## SiO2 on GaN(1-100), model's 2 Ga atoms bonded to three N and one H in the GaN in a stack
PBEsol on HSE06 geometries results
remark: atoms' shifts narrowly missed their lab check; one small model of the interface
mean initial-state ΔBE(Ga 2p) relative to the GaN interior average: -0.38 eV
lowest initial-state contribution to the gallium 2p chemical shift from the mean peak position inside the GaN: -0.43 eV
highest initial-state Ga 2p binding-energy shift ΔEB, measured from the mean peak position inside the GaN: -0.34 eV

## pseudomorphic Al₀.₅Ga₀.₅N/GaN(0001), model's 40 Ga atoms bonded to four N in the Al0.5Ga0.5N in a stack
PBEsol on HSE06 geometries results
remark: atoms' shifts narrowly missed their lab check; one small model of the interface; the alloy is an ordered stand-in; includes this model's interface dipole
mean initial-state ΔBE(Ga 2p) relative to the GaN interior average: 0.11 eV
lowest initial-state contribution to the gallium 2p chemical shift from the mean peak position inside the GaN: 0.01 eV
highest initial-state Ga 2p binding-energy shift ΔEB, measured from the mean peak position inside the GaN: 0.20 eV